CaLa2SbN (space group P4/mmm, tetragonal) by r2SCAN+rVV10 -> absorption of a small sphere in water (400 to 700 nm) 14 μm²/μm³, absorption of a small sphere in water (700 to 1350 nm) 18 μm²/μm³
ZrCr6Ge6 (space group Amm2) by r2SCAN -> volume 15.1 Å³ per atom
CaPt3As (space group P4/nmm) by r2SCAN -> field gradient Vzz (Ca) 1.43 ×10²¹ V/m², field gradient's asymmetry (Ca) 0.00, quadrupole coupling size (Ca) 1.41 MHz, highest NQR line (Ca) 0.303 MHz, field gradient Vzz (As) -3.75 ×10²¹ V/m², field gradient's asymmetry (As) 0.00
MgCrF4 (space group C2/c, monoclinic) by r2SCAN+U -> bulk modulus 63 GPa
Fe6AlGe (space group Cmmm, orthorhombic) by r2SCAN -> electrons per atom (filled shells, Fe 3d) 6.8, band centre from the Fermi level (filled shells, Fe 3d) -2.76 eV, electrons per atom (filled shells, Al 3p) 2.6, band centre from the Fermi level (filled shells, Al 3p) -3.97 eV, electrons per atom (filled shells, Ge 4s) 1.5, band centre from the Fermi level (filled shells, Ge 4s) -9.92 eV
Li4Pu3AsS8 (space group R-3m, rhombohedral) by r2SCAN -> sizes of spin moments (with spin-orbit coupling, Pu) 4.52 μB, net spin moment (with spin-orbit coupling) 14.55 μB per formula unit
HfAgSi (space group P-6m2, hexagonal) by r2SCAN -> field gradient Vzz (Hf) -19.6 ×10²¹ V/m², field gradient's asymmetry (Hf) 0.00, quadrupole coupling size (Hf) 1598 MHz, highest NQR line (Hf) 342 MHz, field gradient Vzz (Ag) 0.07 ×10²¹ V/m², field gradient's asymmetry (Ag) 0.00
NbPt3Al2 (space group P4/mmm, tetragonal) by r2SCAN -> quadrupole coupling size (Al) 2.15 MHz, highest NQR line (Al) 0.645 MHz
YRu2Ga2 (space group I4/mmm, tetragonal) by r2SCAN -> density 8.09 g/cm³
Zr4TcZn3 (space group P4/mmm) by r2SCAN -> resistivity times mean free path along worst axis 43.5 ×10⁻¹⁶ Ω m²
BaPtCuAl (space group R3m) by r2SCAN -> colour CIELAB (L*) 79, colour CIELAB (a*) 3, colour CIELAB (b*) 9, colour CIELAB (C*) 9
LiPuAg2Sb2 (space group P-3m1) by r2SCAN -> volume 22.8 Å³ per atom